[r²SCAN] Cs2TlRuF6 in Fm-3m, cubic, (110) face, 13.0 Å thick film: electron affinity (EA) = 3.51 eV
[HSE06] wurtz-stannite Ag2CdGeS4: computed maximum bandgap in the neighbourhood of the Fermi energy = 1.761 eV, computed E_LUMO − E_HOMO = 1.761 eV; vs expt.: Ag2CdGeS4 (orthorhombic, Pna2_1, Pna21): band gap 2.32 eV
[vdW-DF3-opt2] In3Al4AsSb6 in R3m, neutral Cu interstitial, 42-atom cell, from the pure elements (remark: doubtful: it includes the strain energy of another functional's geometry): formation energy = 1.44 eV
[HSE06] NbMoSi in Pnma, orthorhombic, (001) face, 4.0 Å thick film: density of states N(E) averaged over approximately E_F ± 0.2 eV = 0.700 states/eV per atom
[HSEsol] In6GaP3As4 in R3m, rhombohedral, Ge-on-In substitution (Ge_In) (site 3 of 6), 5.56% Ge substitution (remark: doubtful): total spin magnetic moment of the cell = 0.000 μ_B, maximum atom-resolved spin moment = 0.000 μ_B
[HSE06] BeAg2I4 in I-42m, Br substituting for I, 12.5% Br: a-axis length = 6.577 Å, c = 11.54 Å, average distance from the impurity site to its closest neighbour = 2.167 Å, change in average atomic volume = -1.827 %
[r²SCAN] AgBiOSe in P4/nmm, (101) surface, 7.3 Å film: surface energy γ = 0.63 J m⁻²
[PBEsol+SOC] PbCl2-type europium(II) chloride: maximum atom-resolved spin moment = 6.648 μ_B, maximum absolute local orbital moment = 0.035 μ_B